Simulation summary

With HSE06, we obtain for Li2ZnSiS2Se2 [C2] a formation energy of -1.04 eV/atom.
With AM05, we obtain for Ta2Pt intermetallic [I4/mmm, No. 139] a formation energy of -0.43 eV/atom.
With PET-MAD-S 1.6 (machine-learned potential), we obtain for GaAl3As4 [P2/m] a formation energy of -0.21 eV/atom.
Calculations on ReS3TeV [P3m1, No. 156] with PBEsol (remark: doubtful: it includes the strain energy of another functional's geometry) yield a formation energy of -0.58 eV/atom.